First-principles data

ordered PtTe₀.₇₅Se₁.₂₅ (Pm) by r2SCAN (remark: doubtful: it includes the strain energy of another functional's geometry) -> PtTe₂–PtSe₂ mixing energy (Pnma endmembers as reference) 0.222 meV atom⁻¹